DFT results

beta-gallium(III) oxide, Cu-on-Ga substitution (Cu_Ga), charge -1, spin 1/2, on the Ga site with 6 O at a mean 2.00 Å, about C1 symmetry, nucleus: O with 2 Ga at 1.80 to 1.88 Å and 1 Cu at 2.08 Å, 2.08 Å from the atom with the most spin | hybrid DFT (HSE06) | net p spin on the atom (in its PAW sphere): 0.016 electrons